Computed values

In the lab, unstrained Mo0.5Ru0.5 (alloy) shows a band gap of 0 eV (a metal, no gap). LDA predicts that MoRu (space group P-6m2, hexagonal) (+2% uniaxial strain along [11-20]) has a calculated E_g of 0.00 eV.

GGA-PBEsol gives Cu2InAlO4 (space group P-3m1) a calculated E_g of 0.71 eV.

GGA-PBEsol predicts that Hf2Mo2N3 (space group R3m) has a mass density of 11.70 g/cc, a ⟨d_NN⟩ of 2.162 Å, a lattice parameter a of 3.065 Å, a lattice parameter c of 30.93 Å and a mean bond length between the Mo site and its 6 nearest neighbours of 2.180 Å.

r2SCAN+rVV10 predicts that HfSiO4 (space group P63mc) has a conduction-band effective mass of 0.64 m₀.